PBE0-D3(BJ)//ωB97X-D3(BJ) predicts that dissociative electron attachment to gas-phase CH3CHFCH3 producing CH3CHF⁻ and CH3 (parent molecule: 2-fluoropropane) (remark: not checked against measurements) has a 0 K thermochemical threshold energy of 3.87 eV.
PW6B95-D3(BJ)//ωB97X-D3(BJ) gives the gas-phase abstraction Ru(C2H5)Cp(CO)2 + CH3 → Ru(CH3CH)Cp(CO)2 + CH4 (remark: the same calculation in ωB97M-V missed its lab check on activation energies) an activation enthalpy ΔH‡ at 298 K for the doublet pathway from isolated reactants of 26.2 kJ mol⁻¹.
HSE06-D3(BJ)//r2SCAN+rVV10 predicts that the reaction O-Hf(OMe)3* + H2O → O-Hf(OH)(OMe)2* + MeOH (co-reactant's ligand exchange; following O-H* + Hf(OMe)4 → O-Hf(OMe)3* + MeOH; the grafted Hf is bonded to two O of the surface) on hydroxylated (-111) surface of monoclinic HfO2, bearing 2.3 terminal and 2.3 bridging OH groups per square nanometre (1.31 nm² supercell) (remark: r2SCAN+rVV10 missed its lab check on barriers; the barrier may be largely the molecule's release from another site) has an activation energy from the adsorbed state of 1.10 eV, a transition state energy with respect to the isolated reactants of -0.15 eV, a ΔE‡_rev (adsorbed products) of 0.31 eV and an overall energy barrier including desorption (largest rise from any state to a later one) of 1.39 eV.
transition-state theory on rev-vdW-DF2//r2SCAN+rVV10 (no better than guessing on published processes) predicts that the initial uptake of HfCl4 after the inhibitor benzaldehyde (100 Pa; a full layer wherever it stays) on Ru(0001) (clean) vs. a-HfO2 (6.7 OH nm⁻²) (p_precursor = 10 Pa) (remark: this method missed its lab check on sticking probabilities; first steps on ideal surfaces, not a film's selectivity; one patch of a glass that a learned potential made; this approach missed its lab check on selectivity; uptake on HfO2 may be too high; uptake on Ru(0001) may be too high) has a log10 of the uptake rate ratio of Ru(0001) to HfO2 at 150 °C of -6.7.
r2SCAN-D4//ωB97X-D3(BJ) gives gaseous SiFBrI (name: bromofluoroiodosilyl radical) an IP_ad of 7.84 eV.
ωB97X-D3(BJ) predicts that gaseous WH2Cl2⁻ (quartet, anion of: dichlorodihydridotungsten) has a W–H distance (center to ligand) of 1.719 angstrom, a W–Cl distance (center to ligand) of 2.395 angstrom, a Cl–W–Cl valence angle of 144 deg, a minimum bond angle θ(Cl–W–H) of 100 deg, a largest ∠Cl–W–H of 101 deg and a H–W–H valence angle of 105 deg.
RPBE//rev-vdW-DF2 gives cyclo[C(CH2CH3)(Si)CHCHCHCH] adsorbed on Si-terminated NiSi2(111) (remark: the same calculation in rev-vdW-DF2 missed its lab check) an energy of formation from CH4(g), SiH4(g) and H2(g) of 8.60 eV.
ωB97M-V/SMD//B3LYP-D4 gives the reaction intermediate for Sn–O bond cleavage by HF2⁻ in the SnO2 cluster model Sn(OH)3-OSn(OH)3 in aqueous solution (no further explicit waters, etchant at 1 mol/L, a path on which the metal first binds the new group; at this point: with the bond whole and a new group other than water on the metal) a Sn-O WBO (bond to leaving group) of 0.63, a net atomic charge of the tin centre from intrinsic atomic orbitals of 2.02 e, an IAO atomic charge on the departing O atom of -1.04 e and a Wiberg bond order (WBO) of the new tin–fluorine bond of 0.45.
PBEsol (partly with r2SCAN force constants) + T-matrix and Boltzmann transport predicts that gallium-site boron in rhombohedral IGZO (space group R3m) (chemically ordered cell, 1E20 defects/cc, each of charge +2, B relaxes away from the substitutional site, carrier scattering of phonons omitted, direction-averaged) (remark: the same calculation in r2SCAN missed its lab check on dopants that give free carriers; the real, disordered material conducts heat much less well) has a lattice thermal conductivity at 300 K with defect scattering from the mass difference only of 22.5 W/mK.
scalar-relativistic r2SCAN predicts that a single gas-phase pair of neutral O and I atoms (spin treatment: unrestricted, state: lowest found) has a number of excess majority-spin electrons at a distance of 0.2 Å of 1, a number of excess majority-spin electrons at a distance of 0.25 Å of 1, a number of excess majority-spin electrons at a distance of 0.3 Å of 1, a number of excess majority-spin electrons at a distance of 0.35 Å of 1, a number of excess majority-spin electrons at a distance of 0.4 Å of 1 and a number of excess majority-spin electrons at a distance of 0.45 Å of 1.
r²SCAN predicts that interstitial hydrogen in amorphous indium gallium oxide (In:Ga = 3:1) (total charge -1, r(H–In)₁ = 1.80 Å, r(H–In)₂ = 1.93 Å, r(H···O) = 2.34 Å to the nearest O) (remark: a learned potential made the glass; this method's wavenumbers just missed their lab check) has a frequency of the highest harmonic H mode of 1790 cm^-1 and a net charge on H by Bader partitioning of -0.43 e.
PBE0-D3(BJ)//ωB97X-D3(BJ) predicts that the gas-phase dissociation SiHMeCl → SiHMe + Cl (remark: not checked against measurements) has a BDE(0 K) of 3.94 eV.
r²SCAN gives an interstitial oxygen atom next to an interstitial hydrogen atom in zinc-blende SiGe (an ordered alloy, charge +1, C1 symmetry, local vibrational mode: the 2nd highest of 5 found about its light atoms, a bend or wag of H across its bond to O) (remark: further local modes may be missing) a harmonic ¹⁶O → ¹⁸O isotope shift for the defect O atom of -3.3 cm^-1.
BEEF-vdW on rescaled rev-vdW-DF2 geometries gives substitutional Zn on the Rh site 3.3 Å below the Si-terminated (011) surface of MnP-type RhSi (b < a < c setting) (remark: the same calculation in rev-vdW-DF2 missed its lab check on pure metals) a substitution energy E_sub (Zn on the Rh site, elemental solid reference states) of 1.92 eV.
PBEsol predicts that a vacancy on the hafnium sublattice in orthorhombic hafnium monosilicide (space group Pnma) (remark: the same calculation in r2SCAN missed its lab check on diffusion in compounds) has an effective defect formation energy in the stoichiometric compound at 300 °C of 2.34 eV.
HSE06 on r2SCAN geometries gives an O atom (neighbours Ga at 1.89 Å (which has 4 O), Ga at 1.95 Å (4 O), Ga at 1.99 Å (5 O); H at 1.54 Å; 1.54 Å from the defect) with the most spin in its sphere at interstitial H (charge 0; as H on metal; nearest metals Ga at 1.8 Å, Ga at 1.9 Å, Ga at 2.4 Å, Ga at 2.9 Å and Ga at 3.0 Å) in amorphous Ga2O3 (remark: a learned potential made the glass; the structure isn't a minimum in HSE06; this form is never the stable one in HSE06) a contact hyperfine parameter for O-17 of -162 MHz, a ¹⁷O HFC tensor principal value of least magnitude of -120 MHz, a principal ¹⁷O hyperfine coupling constant of intermediate magnitude of -121 MHz and a principal ¹⁷O HFCC (largest in magnitude) of -247 MHz.
vdW-DF2 predicts that MoOCl4 adsorbed on Ru(0001), with a full layer of H in fcc hollows (coverage 0.99 per nm², intact) (remark: not checked against measurements) has an adsorption energy (negative if bound) of -0.84 eV.
r²SCAN gives the nonpolar orthorhombic Pbcn polymorph of HfO2 at cation fractions of 6.25% Lu and 6.25% Ta (relaxed lattice parameters and positions (zero stress), one Hf28Lu2Ta2O64 SQS, no configurational averaging) (remark: not checked against measurements) an E − E_Pca2_1 of 15.0 meV per formula unit.
LAK on r2SCAN geometries predicts that an O atom (bonded to 3 Ga; 3.18 Å from the defect) at an O vacancy (charge 0; the missing O was bonded to 3 Ga; nearest metals Ga at 1.5 Å, Ga at 1.6 Å, Ga at 2.2 Å, Ga at 3.5 Å and Ga at 3.9 Å) in amorphous In-Ga mixed oxide with a molar In-to-Ga ratio of 1:5 (remark: such values missed their lab check; a learned potential made the glass) has a ¹⁷O quadrupole coupling C_Q (eQV_zz/h) of -4.20 MHz.
RPBE on r2SCAN+rVV10 geometries gives one Zn atom on free-standing monolayer 1H-WSe2 with two Se vacancies, one in each face and as close as they can be (remark: not checked against measurements; assumes that the spin changes freely) a permeation barrier across the sheet, referenced to the landing site of 2.11 eV.
LC-ωPBE-D3(BJ)/SMD//B3LYP-D4 predicts that H3O⁺-assisted In–P bond oxidation by H2O2 in aqueous solution for the In(OH)2(H2O)-PH2 cluster model of InP (3 extra explicit H2O, preassociated etchant at 1 mol/L, multistep oxidation) (remark: this method missed its lab check; includes the metal's uptake of water; the metal may hold too few waters) has a Gibbs free energy of the fourth transition state (In-P bond cleavage) relative to the separated reactants at 25 °C of -339.0 kJ mol⁻¹ and a Gibbs free energy of the product complex relative to the separated reactants at 25 °C of -383.4 kJ mol⁻¹.
r²SCAN gives the Σ17(410)[001] STGB in rocksalt TiN a radius of the largest interstitial hole, to the nearest nucleus of 2.78 angstrom.
ωB97M-V//ωB97X-D3(BJ) gives electron-impact dissociative attachment of SiFI2 gas forming SiI2 and F⁻ (remark: not checked against measurements) a 0 K thermochemical threshold energy of 1.26 eV.
r2SCAN on r2SCAN+rVV10 geometries gives a surface Co atom (bonded to H and 9 Co, and to P of the adsorbate; 0.1 Å above the adsorbate-free surface's top heavy atom; one of 2 alike) beside reacted PH3 (split into PH2 (on Co) and H (on Co)) on uncovered (0001) face of cobalt (adsorbed at a surface density of 1.19 × 10¹⁴ per cm²) (remark: other products may be lower) a Q_Bader of Co (ground state) of 0.01 e, a Bader charge of Co with the core hole (hole charge included) of -0.07 e, a local spin moment m_s(Co) in the ground state of 1.52 Bohr magnetons, a m_spin at the Co site (core hole present) of 0.36 Bohr magnetons and a range of initial-state Co 2p3/2 core-level shifts among like atoms (max − min) of 0.05 eV.
PBEsol + Boltzmann transport predicts that Al-terminated CsCl-type NiAl(111) roughened by 0.5 monolayer of its own atoms on random lattice sites (averaged over 2 independent structures, in-plane cell area 128 Å²) (remark: the same calculation in r2SCAN missed its lab check on pure metals) has a drift-momentum loss fraction 1 − p on electron scattering (specular = 0) of 0.779 and a Δρ·d per surface, thick-film limit of 12.19 μΩ cm nm.
LAK on r2SCAN geometries predicts that 4H-SiC (P63mc) with a substitutional As concentration of 3.0×10²¹/cm³ (6.25% of Si lattice sites) (uncharged dopants in a regular array, each on a quasi-cubic site next to 4 carbon atoms, r2SCAN lattice as before doping, 3m symmetry at the dopant, SOC ignored) (remark: not checked against measurements; another form is close in energy, and other methods may prefer it) has an electron–dopant scattering potential (rms matrix element × cell volume) for states 1.18 Å⁻¹ apart and 0.00 eV from the band edge of 18 eV Å³.
r²SCAN gives a Ga atom (neighbours O at 1.82, 1.82 and 1.82 Å; nearest metal Zn at 2.97 Å; 1.83 Å from the defect) with the most spin in its sphere at an O vacancy (charge +1; the missing O was bonded to 1 Ga and 3 Zn; nearest metals Ga at 1.8 Å, Zn at 1.9 Å, Zn at 2.3 Å, Zn at 2.7 Å and Zn at 3.0 Å) in amorphous multicomponent oxide with In, Ga and Zn cations in a mole ratio of 1:3:6 (remark: not checked against measurements; a learned potential made the glass; this method's Ga and In couplings were 30 to 70% too small in two measured radicals; the isotropic part lacks core polarization; this form is never the stable one in HSE06) a Ga-69 isotropic HFCC of 1060 MHz, a smallest-magnitude principal value of the ⁶⁹Ga hyperfine tensor of 1002 MHz, a principal ⁶⁹Ga hyperfine coupling constant of intermediate magnitude of 1004 MHz and a ⁶⁹Ga hyperfine coupling A_zz (largest-magnitude principal value) of 1176 MHz.
PBE0-D3(BJ)//ωB97X-D3(BJ) predicts that gaseous BaCl2 (name: barium dichloride) (remark: not checked against measurements) has an ionisation energy (vertical) of 9.57 eV, an IP_ad of 8.76 eV, a vertical electron affinity EA_v of 0.89 eV, an adiabatic electron affinity EA_ad of 0.98 eV and a vertical detachment energy of the anion of 1.04 eV.
HSE06 on r2SCAN+rVV10 geometries gives Al0.67Sc0.33N in the sodium chloride structure with Mg occupying 2.08% of the cation positions and O occupying 2.08% of the anion positions (relaxed lattice parameters and positions (zero stress), one Al31Sc16MgN47O SQS, no configurational averaging) (remark: the same calculation in r2SCAN+rVV10 missed its lab check) an energy referenced to the wurtzite polymorph of 103.1 meV per formula unit.
HSE06 ΔSCF on r2SCAN+rVV10 geometries predicts that a C atom (in C3H9Si; bonded to 3 H and Si; one of 3 alike) of the adsorbed product of the step O-H* + SiMe3(NMe2) → O-SiMe3* + HNMe2 on hydroxyl-terminated MgO(111) with 13.1 bridging OH groups per square nanometer (adsorbed at a surface density of 1.09 × 10¹⁴ per cm²) (remark: not checked against measurements; the product may have lower forms) has a ΔBE(C 1s) vs. C bonded to 3 H and 1 Si in Me3SiNMe2(g) of -1.75 eV.
HSE06 predicts that a vacancy on the zirconium sublattice in zircon-type ZrSiO4 (charge +1, spin 1/2, about C1 symmetry, nucleus: Si with 4 O at 1.60 to 1.70 Å, 1.7 Å from the atom with the most spin) (remark: the state is in doubt) has a Voronoi spin population of the atom of -0.005 electrons, a s-projected spin magnetization within the atom's PAW sphere of -0.004 electrons, a p-orbital spin population in the atom's PAW sphere of -0.009 electrons and an integrated d spin density inside the atomic PAW sphere of 0.002 electrons.
transition-state theory on r2SCAN+rVV10 gives the reaction P=O + H2O → P(OH)-OH of one molecule with one P=O bond in BPSG (Si28B6P4O75 model, Si:B:P = 14:3:2) (at one 1.45 Å bond picked as typical, with the attacked P bonded to O at 1.45, O at 1.57, O at 1.57 and O at 1.58 Å, and the double bond's O to P at 1.45 Å, the 1st of 2 such) (remark: not checked against measurements; the glass is a bond-switching model; other bonds change too; includes the molecule's move from another atom, where it may react more easily; no tunnelling or back reaction) a common logarithm of the preexponential factor A in s⁻¹ (T = 25 °C, zero-point contribution included) of 15.2, a log10 of the rate constant in s⁻¹ from the pre-reaction complex at 400 °C of 2.9, a common logarithm of the preexponential factor A in s⁻¹ (T = 400 °C, zero-point contribution included) of 14.1, a log10 of the rate constant in s⁻¹ from the pre-reaction complex at 900 °C of 7.4 and a common logarithm of the preexponential factor A in s⁻¹ (T = 900 °C, zero-point contribution included) of 13.8.